{"compound": "L12 Fe3Ni", "space_group": "Pm-3m", "method": "GGA-PBE", "remark": "doubtful: the cell and its end members may not have kept one structure", "alloy formation energy referenced to the Fm-3m phases of iron and nickel [meV/atom]": -67.88}